First-principles data

formula  symmetry  system  theory  remark  result
a-InGaZnO₄ (6.9 OH/nm²)  -  band of the symmetric C-H stretch of CH3 bonded to C (3 modes per cell) at the reacting site after the step O-H* + Si(OEt)4 → O-Si(OEt)3* + EtOH, 1.2 nm² cell  r²SCAN+rVV10  one small patch, and a learned potential made the glass; the product may have lower forms  mean length of the stretching bonds 1.094 Å; Cartesian force constant between the bond's two atoms (along the bond) 29.6 eV/Å²
Janus monolayer PbGeSe₂ of SnS type with Ge–Se in the top sublayer and Pb–Se in the bottom sublayer  -  uniform polarization reversal at fixed lattice, s is the path length over all atoms  r²SCAN+rVV10  not checked against measurements  polar displacement of the metals along the armchair axis at s = 0.11 Å 0.33 Å; polar displacement of the metals along the armchair axis at s = 0.23 Å 0.25 Å; polar displacement of the metals along the armchair axis at s = 0.34 Å 0.17 Å; polar displacement of the metals along the armchair axis at s = 0.47 Å 0.08 Å; polar displacement of the metals along the armchair axis at s = 0.57 Å 0.00 Å; polar displacement of the metals along the armchair axis at s = 0.71 Å -0.11 Å
HfB₂ (hafnium diboride)  P6/mmm, No. 191  Li diffusing by the vacancy mechanism, on Hf's site, paired with a vacancy of Hf, rich limits set by the pure elements or spontaneous vacancies, ignoring other compounds  PBEsol on r²SCAN geometries  the same calculation in r2SCAN missed its lab check; may not be converged with the cell's size; diffusion in real samples may be far faster  activation energy of diffusion with equilibrium vacancies (Hf-rich) 10.69 eV; activation energy of diffusion with equilibrium vacancies (B-rich) 7.45 eV
freestanding graphene  -  one impact of a neutral 25 eV Ar atom, incident along the normal, aimed at a point 0.1 Å from the highest C atom, on a line that passes 0.10 Å from C at the top and 1.36 Å from C at the top, slab at 0 K, depths below the host's highest atom, negative above it  r²SCAN molecular dynamics  one trajectory, not a mean  kinetic energy of the slab (at 71.9 fs) 12.81 eV; kinetic energy of the slab (at 95.3 fs) 11.43 eV; kinetic energy of the slab (at 136.8 fs) 12.31 eV
α-cristobalite SiO2(101) with 4.9 single silanols per nm²  -  etch step (*O)2HfF2 + HF(g) + H2O(g) → (*O)HfF3 + *OH + H2O(g) (HF breaking the Hf-O back bond, with H2O as the proton's relay; once the site has reacted with 1 HF; Hf in place of the reacting Si atom; the site also has a dative bond to *OH), 1.63 nm² cell  r²SCAN+rVV10  the path runs on past a lower adduct  highest occupied level of the slab (after the step, with any gaseous product gone, relative to vacuum) -8.26 eV; lowest unoccupied level of the slab (after the step, with any gaseous product gone, relative to vacuum) -1.99 eV
wurtzite AlN with 8.33% Mg and 8.33% Si on the cation sublattice  -  (0001) film at -3% biaxial strain, one quasi-random Al40Mg4Si4N48 cell, lowest unconstrained path found for polarization reversal in 48 formula units  LDA  not checked against measurements  switching barrier 95.1 meV per formula unit
A-lanthanum oxide  -  vacancy-Ge pair (V_O–Ge_La), charge 0, spin 1/2, on the O site with 4 La at a mean 2.39 Å, about Cs symmetry, nucleus: La with 7 O at 2.40 to 2.74 Å, 5.59 Å from the atom with the most spin  HSE06  this charge is never the stable one; the isotropic part lacks core polarization  principal ¹³⁹La hyperfine value (smallest in size) 8.73 MHz; principal ¹³⁹La hyperfine value (middle in size) 8.95 MHz; principal ¹³⁹La hyperfine value (largest in size) 12.1 MHz
MgO (magnesium oxide)  -  Ti at the Mg position (Ti_Mg), charge +1, spin 1/2, about D4h symmetry, nucleus: Mg with 6 O at 2.08 to 2.13 Å, 3.0 Å from the atom with the most spin, mean of 4 alike  HSE06  the isotropic part lacks core polarization  principal ²⁵Mg hyperfine value (smallest in size) -0.36 MHz; principal ²⁵Mg hyperfine value (middle in size) -0.37 MHz; principal ²⁵Mg hyperfine value (largest in size) -0.85 MHz
amorphous In-Ga-Zn oxide (In:Ga:Zn = 3:2:1)  -  In atom (bonded to 6 O; 2.74 Å from the defect) at interstitial H (charge +1; as a hydroxyl; nearest metals Ga at 2.5 Å, In at 2.6 Å, Ga at 2.6 Å, In at 2.7 Å and In at 2.8 Å)  r2SCAN  not checked against measurements; a learned potential made the glass; without the cell's charged background, about 0.2 eV higher per unit of positive charge; with the core hole its sign may differ  initial-state In 1s binding-energy shift (relative to its element's mean in the defect-free film) -0.07 eV; initial-state In 1s binding-energy shift (relative to the same atom without the defect) 0.12 eV
Si on Hf's site near the interface of amorphous HfO2 on amorphous In3GaZn2O8  -  2.5 Å into the amorphous HfO2 from interface 1, at a site bonded to 8 O, Fermi level at the VBM of amorphous In3GaZn2O8, against Si and hcp Hf  r2SCAN  one site in one model; not converged with the cell's size; not checked against measurements  formation energy (charge +4) 4.48 eV; formation energy (charge +3) 3.79 eV; formation energy (charge 0) 3.57 eV
interstitial H near the interface of SiO2 on relaxed Si0.25Ge0.75(001)  -  8.6 Å into the Si0.25Ge0.75 from interface 1, bonded to 1 Ge + 1 Si at charge +1, bonded to 1 Si at charge -1  r2SCAN  one site in one model; a metastable level in HSE06; the same calculation in HSE06 missed its lab check  transition level above valence band of Si0.25Ge0.75 (+1/0) 0.35 eV
the reaction MoBr4(g) + 3 SiH3CH3(g) → MoSi2(s) + SiBr4(g) + 3 H2(g) + 3 CH4(g)  -  -  ωB97M-V with measured sublimation enthalpies and rev-vdW-DF2's formation energy of the solid  this method missed its lab check  reaction enthalpy at 298 K -5.52 eV
hydrolysis of the Si-Si bond in SiF₃-SiH₂OH (a cluster model of silicon) in aqueous solution  -  3 further explicit waters, in pure water, associative path  PBE0-D3(BJ)/SMD//B3LYP-D4  this method missed its lab check  Gibbs energy barrier at 25 °C (largest rise from the reactants or any minimum reached first) 93.0 kJ/mol; log10 of the Eyring rate per bond in s⁻¹ (25 °C, in pure water) -3.5
clean m-ZrO₂(1̄11)  -  surface Zr atom (bonded to 6 O, and to N of the adsorbate; 0.9 Å below the adsorbate-free surface's top heavy atom; one of 2 alike) beside intact adsorbed Sn(NMe2)4, coverage 0.75 per nm²  r²SCAN ΔSCF on r²SCAN+rVV10 geometries  its lab check passed, but had no case like this; less sure, as electrons probably drifted into a level that the hole pulls down; less sure for a transition metal in a compound  core-level Zr 3d5/2 binding-energy shift (relative to the substrate's own line) -0.28 eV; final-state (screening) part of the Zr 3d5/2 shift (relative to the substrate's own line) -0.03 eV
ZnO:V (P63mc, [V] = 1.2×10²¹ cm⁻³, 2.78% of Zn sites)  -  periodic array of neutral dopants, at the undoped r2SCAN lattice, no spin-orbit coupling  HSE06 on r²SCAN geometries  not checked against measurements; one dopant per cell can't show mixed charge states  number of free electrons per dopant 1
diffusion of the Ru self-interstitial along the coincidence interface of RuAl(110) with O-terminated α-quartz SiO2(0001)  -  matched at 10:6 surface cells, rotated by 0°, SiO2 strained by 1.1% and -1%  r2SCAN  this method missed its lab check; an idealized interface; the defect's lowest form includes an antisite, and might come apart; the host has moments that may be an artifact; not relaxed in its magnetic state; the interface was relaxed in a higher electronic state  segregation energy from the same defect in bulk RuAl (negative if bound) -4.30 eV